We ran DFT-HSE06 on Si substituting for As in BaSbAs (space group P3m1) (1 in 9) and found that its density of states within about 0.4 eV of the Fermi level is 0.280 states/eV per atom.

When neutral palladium on the calcium site (PdCa) in tetragonal Ca2PdNi3As4 (space group P-4m2) (30-atom supercell, referenced to the pure elements) is calculated with DFT-HSE06 (remark: doubtful: it includes the strain energy of another functional's geometry), the formation energy is 3.3 eV.

We ran DFT-r2SCAN on cubic Rh2NiAl (110) (space group Fm-3m) (slab thickness = 10.4 Å) and found that its density of states within about 0.2 eV of the Fermi level is 0.568 states/eV per atom, its spin polarisation near the Fermi level is -56.48 % and its largest spin moment on one atom is 1.133 μB.

When orthorhombic LaAu3Al3 (space group Pmmn) is calculated with DFT-PBEsol (remark: without LO-TO splitting), the highest zone-center phonon is 348 cm⁻¹.

We ran r2SCAN+rVV10 on sulfur-site arsenic (AsS) (site 2 of 3) in triclinic Cd6S5Se (space group P1) (1/15 substitution) and found that its substitution energy is 2.6 eV.

We ran DFT-PBEsol on orthorhombic HfWO4 (100) (space group Cmmm) (slab thickness = 10.2 Å) and found that its surface energy is 1.1 J/m².

We ran PBEsol+DMFT on hafnium-site zirconium (Zr_Hf) in cubic HfVCo4 (space group F-43m) (1/4 substitution) and found that its largest lasting moment of a d shell in the paramagnet is 0.773 μB and its largest instantaneous moment of a d shell is 2.108 μB.

We ran BEEF-vdW on the (10-10) surface of MgCuAs (space group P63mc) (14.2 Å film) (remark: doubtful: it includes the strain energy of another functional's geometry) and found that its surface energy is 1.0 J/m².

When a neutral Mo vacancy (8-fold site) in Mo5Cr4 (space group I4/mmm) (27-atom cell) is calculated with DFT (LDA), the density of states within about 0.4 eV of the Fermi level is 0.865 states/eV per atom.

When Ag2Zn2InGaS6 (space group P1) is calculated with DFT (LDA), the theoretical band gap is 0.5 eV.

When the neutral hydrogen interstitial (H_i) in trigonal InGa7Te2Se6 (space group P3m1) (48-atom supercell, referenced to the pure elements) is calculated with SCAN+rVV10 (remark: doubtful: it includes the strain energy of another functional's geometry), the formation energy is 1.8 eV.

When bismuth-site tin (SnBi) (site 1 of 2) in trigonal Bi2InSb3Te9 (space group P3m1) (1/6 substitution) is calculated with HSE06+D3(BJ), the theoretical gap between filled and empty levels is 0.000 eV.

When a neutral Si vacancy (next to 4 Si, 2 Ti and 2 Zr) in ZrTiCu2Si4 (space group P4mm) (32-atom cell) is calculated with DFT-r2SCAN, the mean outward shift of the defect site's first shell of neighbours is 0.027 Å and the largest shift of a host atom is 0.070 Å.

When aluminum-site germanium (GeAl) in tetragonal Ag2ZnAlTe4 (space group I-4) (1/4 substitution) is calculated with DFT-r2SCAN, the substitution energy is 0.9 eV.

When vanadium-site chromium (Cr_V) in trigonal Ta2Nb3VC3 (space group P3m1) (1/4 substitution) is calculated with DFT-HSE06, the density of states within about 0.4 eV of the Fermi level is 0.264 states/eV per atom.

We ran DFT-PBEsol on cobalt-site manganese (MnCo) (next to 9 Co and 3 Ir) in hexagonal IrCo5 (space group P-62m) (1/30 substitution) (remark: doubtful) and found that its substitution energy is -0.3 eV.